When Tl$_{4}$CaMn$_{3}$F$_{12}$ (No. 229) is calculated with r2SCAN+U, the total magnetic moment per atom is 0.00 μB per atom.